{"compound": "hydroxylated α-Al2O3(0001), with 15.3 bridging OH per nm²", "system": "O atom (in C4H10AlO; bonded to C and Al; accepting an H bond from O) of the adsorbed product of the step O-AlEt2* + H2O2 → O-AlEt(OEt)* + H2O (earlier: AlEt3 monomer binds at O-H and loses Et as C2H6), coverage 0.73 per nm²", "method": "r²SCAN+rVV10", "remark": "the product may have lower forms", "oxygen–carbon bond length [Å]": 1.41, "oxygen–aluminum bond length [Å]": 1.76, "accepted H-bond length (H···acceptor, O donor) [Å]": 1.60, "perpendicular height above the outermost heavy atom of the adsorbate-free substrate [Å]": 2.2}